{"formula": "dissociation of adsorbed H2O into adsorbed OH and H on the Al/Sc-terminated Al3Sc(111) surface", "xc": "optB88-vdW//rev-vdW-DF2", "remark": "the same calculation in rev-vdW-DF2 missed its lab check", "activation barrier from the adsorbed reactant [eV]": 0.67, "energy of the transition state relative to the gas-phase reactant [eV]": -0.09}
{"formula": "amorphous oxide of In and Zn in the atomic ratio 1:5", "case": "Zn atom (bonded to 4 O; 2.67 Å from the defect) at an O vacancy holding one H (charge +1; as H on metal; the missing O was bonded to 1 In and 4 Zn; nearest metals Zn at 1.8 Å, Zn at 2.2 Å, In at 2.2 Å, Zn at 2.6 Å and Zn at 2.7 Å)", "xc": "r2SCAN", "remark": "such values missed their lab check; a learned potential made the glass", "quadrupole coupling C_Q of ⁶⁷Zn [MHz]": -16.2, "field-gradient asymmetry η": 0.40}
{"formula": "ZnO (space group P63mc) doped with 2.6×10²¹ cm⁻³ B (6.25% of the Zn sublattice)", "case": "periodically repeated neutral dopants, lattice constants fixed at the undoped r2SCAN values, no SOC", "xc": "HSE06 on r2SCAN geometries", "remark": "this method missed its lab check", "calculated change in the band gap (undoped host with as many electrons in jellium) [eV]": -0.273, "rise of the absorption edge (undoped host with as many electrons in jellium) [eV]": 1.819, "optical effective mass (undoped host with as many electrons in jellium) [m_e]": 0.531, "unscreened plasma energy (undoped host with as many electrons in jellium) [eV]": 2.62}
{"formula": "wurtzite AlN with Li on 16.7% of the cation sites and Ta on 16.7% of the cation sites", "case": "stress-free, one quasi-random Al32Li8Ta8N48 cell", "xc": "PBEsol", "remark": "the same calculation in r2SCAN+rVV10 missed its lab check", "optical permittivity perpendicular to c": 5.82, "optical permittivity along c": 6.39}
{"formula": "clean Mo(110) surface", "case": "reaction Hf(NMe2)4 → C8H23HfN4* + H* (by C-H scission; Hf(NMe2)4 = tetrakis(dimethylamido)hafnium) at a full inhibitor layer of butanethiol (bound by BuSH → C4H9S* + ½ H2; 5.9 per nm²), 10 Pa gas pressure, 1.54 nm² cell", "xc": "transition-state theory on optB88-vdW//r2SCAN+rVV10", "remark": "not checked against measurements; from a constrained structure, not a true saddle; the inhibitors move aside, over an unknown barrier; with estimated vibrations", "Arrhenius activation energy of the reaction from the adsorbed state (250 °C) [eV]": 6.28, "log10 of the rate constant of the reaction from the adsorbed state in s⁻¹ (250 °C)": -51.4, "log10 of the reaction probability per collision (250 °C)": -63.8}
{"formula": "tetragonal (P42/nmc) ZrO2 with N on 3.12% of the anion sites and compensating vacancies on 1.56% of the O sites", "case": "clamped to the polar phase's (001) plane at +2% biaxial strain, in its own lowest orientation, Zr32O61N2 cell", "xc": "r2SCAN+rVV10", "remark": "this method missed its lab check; the tetragonal cell is distorted, and is tetragonal only on average", "mean static permittivity (at fixed strain)": 19.1, "static permittivity normal to the film (at fixed strain, with its fourfold axis in the film's plane)": 20.8, "lowest principal static permittivity (at fixed strain)": 15.2, "middle principal static permittivity (at fixed strain)": 20.6, "highest principal static permittivity (at fixed strain)": 21.4}
{"formula": "oxygen vacancy with incorporated chlorine near the interface of amorphous SiO2 on amorphous InGaZnO4, model 2", "case": "1.3 Å into the a-InGaZnO4 from interface 2", "xc": "HSE06", "remark": "one site in one model", "net spin moment (charge state +1) [μB]": 0.00, "length of the Cl atom's shortest bond, to Zn (charge state +1) [Å]": 2.33, "intrinsic atomic orbital (IAO) charge of the Cl atom (charge state +1) [e]": -0.27}
{"formula": "HfO2 in the monoclinic P21/c phase", "case": "pinned to the (001) surface mesh of the polar phase at +3% biaxial strain, own lowest-energy film orientation", "xc": "HSE06 on r2SCAN+rVV10 geometries", "remark": "not checked against measurements", "calculated band gap [eV]": 5.70}